We ran r2SCAN on LaNi2Ga3 in Cmcm and found that its mean Bader basin volume (La) is 22.6 Å³, its mean Bader basin volume (Ni) is 14.2 Å³ and its mean Bader basin volume (Ga) is 16.3 Å³.
We ran r2SCAN+rVV10 on C11H10Cl2N2NiO in P-1, triclinic and found that its electron mass (along a) is 4.9 m_e.
We ran r2SCAN on Mg5In6Ga in Immm, orthorhombic and found that its states at the Fermi level per eV per atom of its element (In 5s) is 0.10, its states at the Fermi level per eV per atom of its element (In 5p) is 0.38, its states at the Fermi level per eV per atom of its element (Ga 4s) is 0.15 and its states at the Fermi level per eV per atom of its element (Ga 4p) is 0.31.
We ran r2SCAN on La2Pd12Sb7 in P-3 and found that its states at the Fermi level is 0.33 per eV per atom.
When FeCo3Pt in P2_1/m, monoclinic is calculated with r2SCAN, the states at the Fermi level per eV per atom of its element (Fe 3d) is 0.47, the states at the Fermi level per eV per atom of its element (Co 3d) is 0.69 and the states at the Fermi level per eV per atom of its element (Pt 5d) is 0.33.
We ran r2SCAN on Mg6NiIn3 in Pnnm and found that its volume is 22 Å³/atom.
We ran HSE06 on CaGe(PO4)2 in C2/c, monoclinic and found that its theoretical band gap is 6.4 eV.
When C16H12CdN6S4 in P2_1/c, monoclinic is calculated with r2SCAN+rVV10, the energy of formation is 0.0 eV/atom.
We ran r2SCAN+U on Ba2PuO2(PO4)2 in C2/m, monoclinic and found that its energy of formation is -3.0 eV/atom.
We ran r2SCAN shifted to the HSE06 gap on RbKTeF6 in P3, trigonal and found that its onset of direct absorption at 1 per μm is 6.37 eV, its theoretical onset above band gap is 0.11 eV, its onset of direct absorption at 10 per μm is 6.37 eV, its direct absorption at 589 nm is 0.00 per μm and its efficiency of an ideal solar cell 0.5 μm thick by direct absorption is 0.0 %.
We ran r2SCAN+rVV10 on La4YSe7 in Cm, monoclinic and found that its states at the Fermi level is 0.15 per eV per atom.
We ran HSE06 on ScAlO3 (scandium aluminate) in R-3, rhombohedral and found that its theoretical band gap is 6.4 eV.
When BiGaRuO6 in P42nm is calculated with r2SCAN, the electron density of states mass is 0.45 m_e, the effective density of conduction states at 300 K is 7.6e+18 per cm³, the distance to the next conduction band of its spin is 0.00 eV, the hole mass is 1.4 m_e, the hole density of states mass is 5.2 m_e and the effective density of valence states at 300 K is 3e+20 per cm³.
When Ti5NbAl6 in Immm is calculated with r2SCAN, the bulk modulus is 120 GPa.
Experimentally, BaCu2SnSeS3 (P31) has a band gap of 1.8 eV. When BaCu2SnSeS3 in P1, triclinic is calculated with r2SCAN, the r2SCAN gap without the coupling is 1.16 eV.
When Tl2TbBiSe4 in P2/m, monoclinic is calculated with r2SCAN+rVV10 shifted to the HSE06 gap, the refractive index at 589 nm (at 8° from a) is 3.95, the refractive index at 589 nm (nearly perpendicular to the ab plane) is 4.17 and the refractive index at 589 nm (along b) is 4.17.